First-principles data

According to r2SCAN+rVV10, the band of the bend of H bonded to two Si (one mode per cell) at the reacting site after the step SiH2CH3* → SiH* + CH4(g) (at two bonded surface atoms (Si-SiH2CH3 and Si-H)) on Si(110) surface with all other sites capped by H (cell area 1.3 nm²) (remark: not checked against measurements; this method's intensities are noisy on Si and Ge, and weak ones by twofold or more; the product may have lower forms) has an I_IR per cell (E ⊥ surface) of 1.9 km/mol.
At the DD-PBE0 level, hydrogen interstitial (H_i) in amorphous In-Ga oxide with In:Ga = 1:2 (Δμ = 0 relative to ½H2, E_F = CBM, sample 6 with 180 atoms) (remark: a learned potential made the glass; not checked against measurements) shows an E_f at the most stable site (q = +1) of -0.32 eV, a most-stable-site formation energy (charge -1, only hydridic H counted at -1) of 0.02 eV and a lowest formation energy over all sites for a hydroxyl next to two trapped electrons at charge -1 of -0.40 eV.
At the B3LYP-D4/C-PCM level, the second transition state in the aqueous cleavage of the Si-N bond of Si(NH2)2-NH in the ring Si(NH2)2NH(SiH2NH)2 (a cluster model of silicon nitride) by HF (3 further explicit waters, etchant at 1 mol/L, associative path; at this point: H transfer) shows a length of the Si–N bond to the leaving group of 1.744 Å and an absolute value of the imaginary frequency of 226 1/cm.
At the r2SCAN+rVV10 level, one Ar atom in fluorine-doped silicate glass (SiOF) with 7 at% F (Si36F8O68 supercell) (at the migration bottleneck of one glass model, inside a ring with 7 Si and 7 O members, centred 2.01 Å from the nearest atom before gas insertion, tightest contact 2.72 Å from guest Ar to host O) (remark: not checked against measurements; the glass is a bond-switching model) shows an activation energy of permeability (peak of the lowest-barrier path across the glass, gas-phase reference) of 0.80 eV, a diffusion energy barrier ΔE_diff (top of the easiest pathway through the glass, with the lowest-energy site as zero) of 1.08 eV and a ZPE correction to the activation energy of permeation of 0.02 eV.